r2SCAN+U gives K3Ni2F10 (Pmmm) a formation energy of -2.30 eV per atom.

PBE gives the potassium sodium iron fluoride K2NaFeF6 (Fm-3m) a crystal density of 2.96 g cm⁻³, a decomposition energy ΔE_d (compound minus competing phases) of -24 meV per atom and a cohesion energy of 4.09 eV per atom.

PBE gives the lithium nickel fluoride LiNi2F5 (P-1) a formation energy of -2.00 eV per atom.

r²SCAN gives MgHgSiTe4 (I-4) (treated as non-magnetic) a cell volume per atom of 33.0 Å3/atom.

r²SCAN predicts that Na2MnCl6 (R-3) has a total magnetic moment per atom of 0.00 Bohr magnetons per atom.

r2SCAN+rVV10 predicts that NO2Br (Pnma) has a formation energy of -0.10 eV per atom.

r²SCAN gives OsO2(OH)2 (P21/c) a formation energy of -0.96 eV per atom.

r2SCAN+rVV10 predicts that the potassium copper chloride K4Cu3Cl8 (I4/mmm) has a formation energy of -1.55 eV per atom.

r2SCAN+U predicts that Sr2CoO2(BO3) (P1) has a calculated band gap E_g of 0.82 eV.

r2SCAN+U gives alpha-Bi2O3 (P21/c) a total magnetic moment per atom of 0.00 Bohr magnetons per atom.

r2SCANh predicts that the lithium zinc aluminum phosphide LiZnAl3P4 (P-43m) has a formation energy of -0.70 eV per atom.

Experiment gives LiBO2 (P21/c) a formation enthalpy of -1032.2 kJ/mol (298.15 K). r²SCAN predicts that LiBO2 (P21/c) has a formation energy of -2.55 eV per atom.

r²SCAN gives Li5IO6 (C2/m) a calculated smallest valence-to-conduction band separation at the same k-point of 3.89 eV.

r²SCAN gives ZrAlGe (Cmcm) a total magnetic moment per atom of 0.00 Bohr magnetons per atom.

Measurements on CrCl3 (phase not stated) find a saturation magnetisation of 0.388 T (1.5 K). Measurements on CrCl3 (vacancy-ordered CdCl2 type) find an ordered moment of 3 μB (for Cr). PBE predicts that the chromium chloride CrCl3 (R-3c) has a maximum magnetic moment on an individual atom of 2.68 Bohr magnetons, a J_s of 0.41 T and an energy by which FM order is favored over the best competing order of 6.6 meV per magnetic atom.

r2SCAN+rVV10 predicts that Mn(OH)3 (Cc) has a calculated band gap E_g of 0.11 eV.